DFT results

HSEsol gives a neutral Pt vacancy in Li2PtH4 (I4/mmm) (28-atom cell) a calculated max. energy gap near EF of 2.072 eV and a calculated gap between the highest occupied and lowest unoccupied levels of 2.072 eV.
GGA-PBE predicts that InGa2Al3N6 (#156) has a calculated max. energy gap near EF of 1.271 eV and a calculated gap between the highest occupied and lowest unoccupied levels of 1.271 eV.
r²SCAN predicts that the point defect Bi_Si in disilicon dinitride oxide (Si2N2O) (#36) (25% Bi doping) has a calculated max. energy gap near EF of 2.985 eV and a calculated gap between the highest occupied and lowest unoccupied levels of 0.409 eV.
PBE+D4 predicts that the point defect Zn_Ga in luzonite-type Ga3InP4 (#215) (site fraction 1/12) has a calculated max. energy gap near EF of 1.273 eV and a calculated gap between the highest occupied and lowest unoccupied levels of 0.000 eV.